First-principles data

CaYSeS(11-20) (R3m, rhombohedral), 9.9 Å film by r2SCAN+rVV10 → surface energy 1.18 J/m2
La6In2N (Fm-3m, cubic), carbon on the nitrogen site, 1 in 4 by r²SCAN → lattice constant a 10.31 Å, mean distance from the doped site to its 6 nearest neighbours 2.534 Å, change in volume per atom 0.314 %
KCdSbCl6 (P312, trigonal), neutral interstitial hydrogen, 27-atom cell by HSE → largest shift of a host atom 1.024 Å
Ba4PtAg2(1 1 0) (C2/m, monoclinic), 4.5 Å film by r2SCAN+D3(BJ)-ATM → work function 2.34 eV
Hf2Zr2Ir2CoNi (P-4m2, tetragonal) by r2SCAN+rVV10 (remark: doubtful: it includes the strain energy of another functional's geometry) → energy of mixing from HfZrIrCo and HfZrIrNi in the F-43m structure 2.721 meV/atom
KTlO (C2/m), (010) surface, 7.2 Å film by PBEsol+D3(BJ) → electron affinity 1.90 eV
Mn4FePtNi4 (P4/m), (110) surface, 9.4 Å film by GGA-PBEsol → mean distance to the nearest neighbour 2.440 Å, distance between the film's outermost nuclei 8.405 Å, shortest distance between two atoms 2.321 Å
Pd14AuBi (P4/mmm, tetragonal), neutral palladium vacancy (site 1 of 5), 32-atom cell by HSE → density of states within about 0.4 eV of the Fermi level 0.870 states/eV per atom
Fe2CoSn (F-43m, cubic), lead on the tin site, 1 in 8 by BEEF-vdW (remark: doubtful: it includes the strain energy of another functional's geometry) → substitution energy 1.47 eV
L21 ScPd2In, gold on the palladium site, 1 in 16 by optPBE-vdW → density of states within about 0.4 eV of the Fermi level 0.547 states/eV per atom
TaAu4 (I4/mmm) by HSE12s → density of states within about 0.2 eV of the Fermi level 0.381 states/eV per atom
γ-Sr2GeSe4, iodine on the selenium site (3-fold site), 1 in 16 by DFT-LDA (remark: doubtful: the moment doesn't fit the electron count, so bands are partly filled on this k-mesh) → net spin moment of the cell 0.832 μB, largest spin moment on one atom 0.173 μB